{"formula": "HfZrO4", "sg": "Pc", "case": "N on O's site next to Y on Hf's site, an ordered alloy, in its lowest form at each charge", "xc": "HSE", "remark": "not checked against measurements", "E_f(strained) − E_f(unstrained) for q = +2 at EF = E_VBM, hydrostatic ΔV/V0 = -1.5% [meV]": 237, "E_f(strained) − E_f(unstrained) for q = +2 at EF = E_VBM, hydrostatic ΔV/V0 = +1.5% [meV]": -243, "formation enthalpy change of the defect in charge state +2 with -2% equibiaxial strain in the (001) plane, Fermi energy at the valence-band edge [meV]": 503, "formation enthalpy change of the defect in charge state +2 with +2% equibiaxial strain in the (001) plane, Fermi energy at the valence-band edge [meV]": -533, "strain-induced shift in formation energy for charge state q = +2 with EF at the valence band maximum, uniaxial stress along [100], ε = -1% [meV]": 58, "strain-induced shift in formation energy for charge state q = +2 with EF at the valence band maximum, uniaxial stress along [100], ε = +1% [meV]": -58}
{"formula": "Si(100)-(2×1), with one F on each dimer atom", "case": "N atom (in C6H16NSi; bonded to 2 C and Si) of reacted SiH3(NiPr2) (split into C6H16FNSi (with F from the slab, with no bond to the surface) and H (on Si)), coverage 0.85 per nm²", "xc": "HSE06 ΔSCF on r²SCAN+rVV10 geometries", "remark": "not checked against measurements; other products may be lower", "N 1s XPS chemical shift vs. the N atom bonded to 2 C and Si in the free SiH3(NiPr2) molecule [eV]": 0.16}
{"formula": "the reaction Hf(CH3O)(MeCp)2(CH2)* → Hf(CH3O)(MeCp)2* + CH2* on Si-terminated HfSi(210) (axes b < c < a)", "xc": "r²SCAN+rVV10//rev-vdW-DF2", "remark": "the same calculation in rev-vdW-DF2 missed its lab check", "activation energy from the adsorbed reactant [eV]": 1.24}
{"formula": "a-SiO2 surface at a coverage of 4.1 OH/nm²", "case": "band of the symmetric C-H stretch of CH3 bonded to O (the higher in wavenumber of 2 such; one mode per cell) at the reacting site after the step O-H* + O-Hf(OMe)3* → (O)2Hf(OMe)2* + MeOH (earlier: Hf(OMe)4 monomer binds at O-H and loses OMe as MeOH), A_cell = 1.5 nm²", "xc": "r²SCAN+rVV10", "remark": "not checked against measurements; one small patch, and a learned potential made the glass; the product may have lower forms", "infrared intensity per cell for polarization perpendicular to the surface [km/mol]": 44}
{"formula": "HfSi2", "sg": "#63", "case": "isolated 1.89 nm thick (110) slab, atomic layers: 32, termination: Si on both faces, as-cut spacing to next Si layer: 0.38 Å, temperature: 300 K, transport direction: [001]", "xc": "r²SCAN", "remark": "not checked against measurements", "ballistic-limit G/W [G₀/nm]": 6.00, "ballistic conductance per unit cross-sectional area [×10¹⁵ S/m²]": 0.246, "(G_bal/A)/(G_bal/A)_bulk": 0.588, "bulk-normalized conductivity (CRTA, same τ as bulk)": 0.298}
{"formula": "O_As point defect close to the Al2O3/In0.5Ga0.5As(001) interface, As-terminated on the In0.5Ga0.5As side", "case": "7.3 Å into the In0.5Ga0.5As from interface 1, the upper As-terminated (001) face of In0.5Ga0.5As against Al2O3, site bonded to 2 Ga + 2 In", "xc": "TASK", "remark": "one site in one model; a metastable level in HSE06; the same calculation in HSE06 missed its lab check", "E(+1/0) − EV, with EV of In0.5Ga0.5As [eV]": 0.80, "E(0/-1) − EV, with EV of In0.5Ga0.5As [eV]": 0.15}
{"formula": "reaction HfCp2N* + H* → HfCpN* + CpH* on Hf/N-terminated HfN(100)", "xc": "optB88-vdW//rev-vdW-DF2", "remark": "the same calculation in rev-vdW-DF2 missed its lab check; an adsorbate's ring lies on the surface, and has nearly left its metal; the saddle is only one stage's, and another may be higher; the barrier may be far too high, as the path may not begin at the reactant's lowest pose; DFT didn't follow the whole path", "reaction barrier referenced to the separately adsorbed reactants [eV]": 2.17}
{"formula": "the aqueous cleavage of the Si-N bond of Si(CH3)(NH2)2-NHSiH3 (a cluster model of SiCN) by H2F3⁻", "case": "3 further explicit waters, etchant at 1 mol/L, associative path", "xc": "PBE0-D3(BJ)/SMD//B3LYP-D4", "remark": "this method missed its lab check; probably overstates the barrier, as another protonated group would leave first; ωB97M-V's Si-N barriers are far below those from measured etch rates", "activation free energy at 25 °C (largest rise from the reactants or any earlier minimum) [kJ mol⁻¹]": 44.8, "base-10 logarithm of the per-bond Eyring rate in s⁻¹ at 25 °C and an etchant concentration of 1 mol L⁻¹": 4.9}
{"formula": "layered hexagonal (held flat) GaN with Ca on 16.7% of the cation sites and Hf on 16.7% of the cation sites", "case": "clamped to the wurtzite phase's (0001) plane at 0% biaxial strain, one quasi-random Ga32Ca8Hf8N48 cell", "xc": "DFT-LDA", "remark": "the same calculation in HSE06 missed its lab check", "calculated energy gap (counting any defect levels) [eV]": 1.75}
{"formula": "4H-SiC(11-20) (rest of the surface covered with H)", "case": "reaction CH3Cl(g) → CH3* + Cl* (dissociative adsorption; CH3 goes to the C atom and Cl to the Si atom) at two bonded surface atoms (bare Si and bare C), lateral cell size 1.07 nm²", "xc": "RPBE//r²SCAN+rVV10", "remark": "not checked against measurements", "reactant adsorption energy (negative if bound) [eV]": 0.03, "reaction energy ΔE (separated reactants → product) [eV]": -2.37}
{"formula": "amorphous oxide of Ga and Zn in the atomic ratio 2:1", "case": "O atom (bonded to 2 Ga and 1 Zn; 3.39 Å from the defect) at an O vacancy holding two H (charge +2; as one H on metal and a hydroxyl; the missing O was bonded to 2 Ga and 1 Zn; nearest metals Ga at 1.8 Å, Ga at 1.9 Å, Zn at 3.2 Å, Ga at 3.4 Å and Ga at 3.5 Å)", "xc": "LAK on r²SCAN geometries", "remark": "such values missed their lab check; a learned potential made the glass", "¹⁷O quadrupolar coupling constant C_Q [MHz]": 5.16}
{"formula": "zinc-blende GaAs", "sg": "F-43m", "case": "O on As's site, charge -1, O relaxed off the site", "xc": "HSE06 (partly with r²SCAN force constants) + T-matrix", "remark": "not checked against measurements; the defect's scattering is probably a little low; a charged defect's resonance can depend on the cell's size; from a small supercell, whose images affect the defect strongly", "lowest phonon resonance frequency (sharp or broad resonance) in the scattering phase shifts [THz]": 1.2}
{"formula": "gas-phase reaction between B(CH3)3 and GeH2 yielding the insertion product CH3B(CH3)GeH2CH3", "xc": "ωB97M-V//ωB97X-D3(BJ)", "remark": "this method missed its lab check on activation energies", "TS enthalpy at 298 K relative to separated reactants (singlet pathway, step 2 of 2) [kJ mol⁻¹]": -46.8}
{"formula": "Hf", "sg": "#194", "case": "vacancy-mediated migration of Ni, replacing hafnium, with a hafnium-site vacancy as its partner", "xc": "RPBE on r²SCAN geometries", "remark": "the same calculation in r2SCAN missed its lab check on differences between solutes", "activation energy of diffusion with equilibrium vacancies [eV]": 2.78, "diffusion activation energy at constant vacancy concentration [eV]": 0.53}
{"formula": "an O vacancy with 2 N in place of 2 O beside it near the interface of Al2O3 on GaN(0001)", "case": "0.8 Å into the amorphous Al2O3 from interface 1, the Ga face, (0001), of GaN against Al2O3", "xc": "HSE", "remark": "one site in one model; a metastable level; the glass itself may hold the carrier; the defect moves or rebonds away from this site; includes a wider rearrangement of the stack; this method missed its lab check", "E(+1/0) − EV, with EV of GaN [eV]": 0.55}
{"formula": "amorphous indium gallium zinc oxide with an atomic ratio of In:Ga:Zn = 1:3:6", "case": "O vacancy holding one H (charge 0; as H on metal; the missing O was bonded to 1 Ga and 3 Zn; nearest metals Ga at 1.8 Å, Zn at 2.0 Å, Zn at 2.0 Å, Zn at 2.6 Å and In at 3.3 Å)", "xc": "HSE", "remark": "not checked against measurements; a learned potential made the glass", "Eq − ½(E_(q−1) + E_(q+1)) (> 0: charge state q never stable) [eV]": 1.03}
{"formula": "AlN(0001) with every top Al capped, three quarters by OH and one quarter by H2O", "case": "recoil ejection of Al(OH) from the surface, Al(OH) launched as a whole with 12.62 eV along the outward normal, its Al having 3 bonds to surface N and lying 2.28 Å below the outermost atom, 1.00 nm² surface cell, T = 0 K, single trajectory", "xc": "r²SCAN molecular dynamics", "remark": "may be off, as the trajectory didn't conserve energy well", "Al(OH) restoring force (t = 120.03 fs) [eV/Å]": -0.24, "Al(OH) restoring force (t = 150.03 fs) [eV/Å]": -0.03, "Al(OH) restoring force (t = 181.53 fs) [eV/Å]": -0.01}
{"formula": "amorphous SnO2", "case": "reaction Sn-O + NH3 → Sn-NH2 + H-O of one molecule with one Sn-O bond, at one 2.04 Å bond picked for a low product, with the attacked Sn bonded to 6 O, and the leaving O to 2 Sn at an angle of 141° to the bond", "xc": "PBE0-D3(BJ) on r²SCAN+rVV10 geometries", "remark": "the same calculation in r2SCAN+rVV10 missed its lab check on reaction energies; a learned potential made the glass; other bonds change too; the search is unsure in glasses with a metal", "reaction energy relative to the gas-phase molecule and the pristine glass (negative = exothermic) [eV]": -1.02}
{"formula": "cubic Sc2O3", "sg": "Ia-3", "case": "Ru on Sc's site, on the 8a site with 6 O neighbours at a mean 2.12 Å", "xc": "r²SCAN with HSE06 band edges", "remark": "a charge may not be stable; the carriers may be the host's own; a further charge may be stable", "highest stable defect charge state [e]": 4}
{"formula": "the reaction Co(CO)3(NO)* → Co(CO)3* + NO* on Al/Co-terminated CoAl(110) precovered with 4.4 H per nm²", "case": "0.91 nm² cell", "xc": "optB88-vdW//rev-vdW-DF2", "remark": "the same calculation in rev-vdW-DF2 missed its lab check on clean surfaces' barriers; the program warned about an electronic state", "activation energy from the adsorbed reactant [eV]": 0.82, "Ea,app (from the gas-phase reactant) [eV]": -2.08}
{"formula": "hexagonal La2O3", "case": "N replacing O neighboring a La vacancy, charge +1, at a 4-fold site of O, C1 symmetry, atom: the defect's N, with 2 O and 3 La as neighbours", "xc": "r²SCAN", "on-site IFC along the stiffest principal axis (rest of the lattice fixed) [eV/Å²]": 36.0, "on-site IFC (intermediate axis, other atoms fixed) [eV/Å²]": 22.0, "on-site force constant along the softest direction (all other atoms fixed) [eV/Å²]": 1.31}
{"formula": "B2Nb", "sg": "#191", "case": "migration of the Mn interstitial", "xc": "r²SCAN", "remark": "not checked against measurements; the ideal crystal is unstable in this method", "activation energy for migration in the [100] direction [eV]": 1.72, "activation energy for migration within the (001) plane [eV]": 1.75, "migration barrier in all three dimensions [eV]": 2.64, "formation energy of the highest transition state for Mn migration, referenced to bulk Mn [eV]": 7.76, "energy of the true interstitial relative to the lowest-energy configuration, in which it occupies a host site [eV]": 1.55, "Em for the direct interstitial mechanism, solute never residing on a host site [eV]": 0.21}
{"formula": "the reaction cyclo[CH(Si)CHCHCHCH]* → (Cp)* + Si* on Si-terminated Mo5Si3(110)", "xc": "harmonic transition-state theory on rev-vdW-DF2", "remark": "this method missed its lab check on barriers", "decadic logarithm of the forward rate coefficient in s⁻¹ at 200 °C": 4.0, "decadic logarithm of the forward rate coefficient in s⁻¹ at 300 °C": 5.6, "decadic logarithm of the forward rate coefficient in s⁻¹ at 400 °C": 6.8, "300 °C reverse rate constant per site at unit coverages, log10(k/s⁻¹)": 9.2}
{"formula": "amorphous indium gallium zinc oxide with an atomic ratio of In:Ga:Zn = 2:1:3", "case": "O atom (bonded to 2 Ga and 1 Zn at 1.82 to 1.95 Å), pristine, quenched model 4", "xc": "LAK on r²SCAN geometries", "remark": "such values missed their lab check; a learned potential made the glass", "¹⁷O quadrupolar coupling constant C_Q [MHz]": -4.94}